PET-OMAD-S (machine-learned potential) gives Pb<sub>3</sub>STe<sub>3</sub>Zn (Amm2) a lowest optical phonon at the zone centre (negative if imaginary) of 31.53 cm⁻¹, a mean lattice thermal conductivity at 300 K of 0.842 W/(m K) and a mean lattice thermal conductivity at 300 K with a single isotope of each element of 0.847 W/(m K).
HSE12 gives Ba<sub>3</sub>Cl<sub>2</sub>IP<sub>3</sub>Sr<sub>3</sub> (Cm) (-3.6% biaxial strain in the (001) plane) a lowest optical phonon at the zone centre (negative if imaginary) of 58.69 cm⁻¹.
PET-OMat-S (machine-learned potential) predicts that Nb2Co3Al (Cmmm) has a lowest optical phonon at the zone centre (negative if imaginary) of 73.04 cm⁻¹.
r2SCAN meta-GGA gives CuZn2WAs4 (I-42m) a lowest optical phonon at the zone centre (negative if imaginary) of 55.55 cm⁻¹.
N12 gives B<sub>4</sub>BiPSb<sub>2</sub> (R3m) a lowest optical phonon at the zone centre (negative if imaginary) of 64.98 cm⁻¹.
r2SCAN meta-GGA predicts that LaCoCu2 (R3m) has a lowest optical phonon at the zone centre (negative if imaginary) of 61.61 cm⁻¹.
PET-MAD-S 1.6 (machine-learned potential) gives Ge<sub>2</sub>PbSSeTe (I4mm) (on the lattice of Sn2PbSSeTe) a lowest optical phonon at the zone centre (negative if imaginary) of -137.3 cm⁻¹.
DFT-LDA gives MgOSc<sub>3</sub> (Pm-3m) a lowest optical phonon at the zone centre (negative if imaginary) of 202.8 cm⁻¹.